{"compound": "double perovskite Sr2LuBiO6", "method": "DFT (r2SCAN)", "m_e*[010] [mₑ]": 0.50, "electron effective mass m_e* at 3° from the (001) normal [mₑ]": 0.57, "electron effective mass along a direction 3° from [100] [mₑ]": 0.59}
{"compound": "Hf4NiGe", "space_group": "I422", "method": "DFT (r2SCAN)", "bare conduction-electron plasma energy E_p [eV]": 3.14, "minimum principal-axis bare plasma energy ħω_p,min [eV]": 2.59, "energy of the lowest plasmon mode [eV]": 17.25, "quasi-static Q_LSPR (−ε_1/ε_2) at 633 nm": 0.40, "solar absorptance of an opaque sample [%]": 40, "visible light transmission (VLT) through a 10 nm film [%]": 33}
{"compound": "EuPtIn4", "space_group": "Cmcm", "method": "DFT (r2SCAN)", "Fermi-level DOS including spin-orbit effects [per eV per atom]": 0.47}
{"compound": "ScRu6Ga5", "space_group": "Immm", "method": "DFT (r2SCAN)", "3d-projected electron count per Sc site in the occupied bands": 1.8, "centroid of the occupied Sc 3d PDOS (E_F = 0) [eV]": -2.24, "4d-projected electron count per Ru site in the occupied bands": 7.4, "centroid of the occupied Ru 4d PDOS (E_F = 0) [eV]": -2.05, "4s-projected electron count per Ga site in the occupied bands": 1.0, "centroid of the occupied Ga 4s PDOS (E_F = 0) [eV]": -7.25}